DFT results

Q: What does r²SCAN give for SeSiY$_{2}$(100) [I4$_{1}$/amd]?
A: The surface energy is 0.74 J/m2.

Task: estimate the r²SCAN result for the (111) surface of NiMn2Te4 [Fd-3m].
Answer: surface energy 0.38 J/m2

Task: estimate the r²SCAN result for HfNi$_{4}$P$_{2}$(111) [P4$_{2}$/mnm] (NSP calculation).
Answer: surface energy 2.06 J/m2

Task: estimate the r²SCAN result for hexagonal Laves phase Co$_{2}$Mg(0001).
Answer: surface energy 1.77 J/m2

Q: What does r²SCAN+rVV10 give for Ga$_{2}$GeMgN$_{4}$(110) [I-42m]?
A: The surface energy is 2.19 J/m2.

Q: What does r²SCAN give for the (11-20) surface of CdZn3O4 [P3m1]?
A: The surface energy is 0.92 J/m2.

Q: What does r²SCAN+rVV10 give for the (21-30) surface of HfZn3 [P63/mmc]?
A: The surface energy is 1.75 J/m2.

Q: What does r²SCAN give for O$_{6}$Rh$_{2}$U(210) [P4$_{2}$/mnm] (remark: may be polar)?
A: The surface energy is 1.57 J/m2.

Task: estimate the r²SCAN result for wurtzite gallium arsenide(11-20).
Answer: surface energy 0.63 J/m2
When GaAs (F-43m) is measured, the surface energy is 0.87 J/m² ((110) face, fracture energy, fracture experiments).

Q: What does r²SCAN give for the (011) surface of LiTlPbO4 [Imma]?
A: The surface energy is 0.93 J/m2.

Q: What does r²SCAN give for Ba$_{2}$O$_{6}$TbW(100) [Fm-3m]?
A: The surface energy is 1.11 J/m2.

Q: What does r²SCAN give for the (10-12) surface of Ga2BAs3O12 [P63/m]?
A: The surface energy is 0.87 J/m2.